| compound | symmetry | theory | E$_{f}$ [eV atom⁻¹] |
|---|---|---|---|
| LaNiO$_{3}$ (lanthanum nickel oxide) | C2/m | r2SCAN+rVV10 | -2.17 |
| L12 Fe$_{3}$Ge | - | r2SCAN | -0.08 |